Calculated properties

HF with added CF₃CO₂H (3000 Pa, 185 °C); B3LYP-D3(BJ) saddle energies with OrbMol vibrations in Eyring rates (remark: the pressure is the additive's, beside 1,000 Pa of HF); additive's share of the nitride etching rate: 0.99; log₁₀ of the nitride etch rate (ER) in nanometers per minute: -1.17; base-10 logarithm of the selectivity for nitride: 6.06